Calculated properties

## polar o-HfO$_{2}$ with 3.12% of the cations replaced by Ce, stress-free, single Hf$_{31}$CeO$_{64}$ special quasirandom structure, lowest-barrier path found without constraints for polarization reversal in 32 formula units
HSE06 on r2SCAN+rVV10 geometries results
remark: not checked against measurements
ΔE$_{sw}$ (switching barrier): 71.0 meV per formula unit

## polar o-phase HfO$_{2}$ with Zr replacing 75% of the cations plane by plane, in adjacent cation planes normal to its b axis, zero stress, Zr$_{24}$Hf$_{8}$O$_{64}$ supercell, homogeneous switching via Pbcm with O atoms crossing the cation planes
GGA-PBEsol results
remark: not checked against measurements
ΔE$_{sw}$ (switching barrier): 143.8 meV per formula unit
energy difference between the reversed and initial states at fixed dopant positions: -0.1 meV per formula unit
P$_{s}$ along c (ΔP/2): 66.6 μC cm⁻²

## wz-AlN with a cation-site In concentration of 16.7%, (0001)-oriented film at -1% biaxial strain, single Al$_{40}$In$_{8}$N$_{48}$ special quasirandom structure, lowest unconstrained polarization-switching path found for 48 formula units
LDA results
remark: not checked against measurements
ΔE$_{sw}$ (switching barrier): 103.7 meV per formula unit

## wz-GaN with a cation-site Sb concentration of 8.33%, stress-free, single Ga$_{44}$Sb$_{4}$N$_{48}$ special quasirandom structure, lowest-barrier path found without constraints for polarization reversal in 48 formula units
r2SCAN+rVV10 results
remark: not checked against measurements; the saddle is unconfirmed; may be too low
ΔE$_{sw}$ (switching barrier): 104.4 meV per formula unit